DFT results

| compound | case | functional | remark | In 1s binding energy shift in the initial-state approximation, relative to the In mean in the pristine film [eV] | In 1s BE shift (initial state only, same atom, defective minus pristine) [eV] |
|---|---|---|---|---|---|
| amorphous In-Ga-Zn oxide (In:Ga:Zn = 3:2:1) | In atom (bonded to 6 O; 2.61 Å from the defect) at interstitial H (charge -1; as a hydroxyl; nearest metals In at 2.5 Å, In at 2.6 Å, Ga at 2.6 Å, In at 2.6 Å and In at 2.8 Å) | DFT (r2SCAN) | not checked against measurements; a learned potential made the glass; it may ionize in a larger cell; metals trap two of the electrons, and in HSE06 such forms are almost never as stable as charge +1; without the cell's charged background, about 0.2 eV higher per unit of positive charge; with the core hole its sign may differ | -0.61 | -0.15 |
| amorphous InZnO_x (In/Zn = 2/1) | In atom (bonded to 6 O; 2.87 Å from the defect) at interstitial H (charge -1; as a hydroxyl; nearest metals Zn at 2.4 Å, Zn at 2.7 Å, Zn at 2.7 Å, In at 2.8 Å and In at 2.9 Å) | DFT (r2SCAN) | not checked against measurements; a learned potential made the glass; it may ionize in a larger cell; metals trap two of the electrons, and in HSE06 such forms are almost never as stable as charge +1; includes a lasting rearrangement of the glass; without the cell's charged background, about 0.2 eV higher per unit of positive charge; with the core hole its sign may differ | -0.21 | -0.13 |
| amorphous InGaO_x (In/Ga = 1/1) | In atom (with a share of the trapped electrons; neighbours O at 2.12, 2.15, 2.21 and 2.33 Å; nearest metal Ga at 2.63 Å; 1.85 Å from the defect) at an O vacancy (charge 0; the missing O was bonded to 1 In and 2 Ga; nearest metals Ga at 1.4 Å, In at 1.9 Å, Ga at 2.2 Å, In at 3.6 Å and Ga at 3.7 Å) | DFT (r2SCAN) | not checked against measurements; a learned potential made the glass; with the core hole its sign may differ | 0.01 | 0.43 |
| amorphous In-Ga oxide (In:Ga = 2:1) | In atom (bonded to 5 O; 3.68 Å from the defect) at an O vacancy (charge +2; the missing O was bonded to 4 In; nearest metals In at 2.2 Å, In at 2.3 Å, In at 2.3 Å, In at 2.5 Å and In at 3.6 Å) | DFT (r2SCAN) | not checked against measurements; a learned potential made the glass; without the cell's charged background, about 0.2 eV higher per unit of positive charge; with the core hole its sign may differ | 0.06 | 0.16 |
| amorphous InGaZnO_x (In/Ga/Zn molar ratio 2/1/3) | In atom (bonded to 5 O; 2.72 Å from the defect) at interstitial H (charge +1; as a hydroxyl; nearest metals In at 2.6 Å, Ga at 2.6 Å, In at 2.7 Å, In at 3.1 Å and In at 3.2 Å) | DFT (r2SCAN) | not checked against measurements; a learned potential made the glass; includes a lasting rearrangement of the glass; without the cell's charged background, about 0.2 eV higher per unit of positive charge; with the core hole its sign may differ | 0.23 | -0.02 |
| amorphous In-Ga-Zn oxide (In:Ga:Zn = 1:2:1) | In atom (bonded to 5 O; 3.00 Å from the defect) at interstitial H (charge -1; as a hydroxyl; nearest metals Ga at 2.5 Å, Ga at 2.5 Å, Ga at 2.8 Å, In at 2.8 Å and In at 3.0 Å) | DFT (r2SCAN) | not checked against measurements; a learned potential made the glass; it may ionize in a larger cell; metals trap two of the electrons, and in HSE06 such forms are almost never as stable as charge +1; includes a lasting rearrangement of the glass; without the cell's charged background, about 0.2 eV higher per unit of positive charge; with the core hole its sign may differ | 0.67 | -0.02 |
| amorphous InGaO_x (In/Ga = 1/2) | In atom (neighbours O at 2.06, 2.07 and 2.10 Å; H at 1.72 Å; nearest metal Ga at 2.89 Å; 1.72 Å from the defect) at interstitial H (charge -1; as H on metal; nearest metals In at 1.7 Å, In at 2.3 Å, Ga at 3.0 Å, In at 3.1 Å and Ga at 3.1 Å) | DFT (r2SCAN) | not checked against measurements; a learned potential made the glass; usually not the lowest form at this charge; without the cell's charged background, about 0.2 eV higher per unit of positive charge; with the core hole its sign may differ | 0.33 | -0.13 |
| amorphous InZnO_x (In/Zn = 1/2) | In atom (bonded to 4 O; to 5 O without the defect; 3.12 Å from the defect) at interstitial H (charge -1; as a hydroxyl; nearest metals Zn at 2.3 Å, In at 2.4 Å, Zn at 2.5 Å, Zn at 2.6 Å and In at 3.1 Å) | DFT (r2SCAN) | not checked against measurements; a learned potential made the glass; it may ionize in a larger cell; metals trap two of the electrons, and in HSE06 such forms are almost never as stable as charge +1; includes a lasting rearrangement of the glass; without the cell's charged background, about 0.2 eV higher per unit of positive charge; with the core hole its sign may differ | 0.16 | 0.15 |